{"formula": "hexagonal TaN", "sg": "P-6m2, #187", "case": "Ge in solid solution, rich limits from the elemental reference phases or the onset of spontaneous vacancy formation, neglecting secondary compound phases", "xc": "PBEsol on r2SCAN geometries", "remark": "the same calculation in r2SCAN missed its lab check; may not be converged with the cell's size; this route is in doubt", "Q (V_N mechanism, equilibrium, Ta-rich, from the most stable site) [eV]": 6.16, "Q (V_N mechanism, equilibrium, N-rich, from the most stable site) [eV]": 14.09}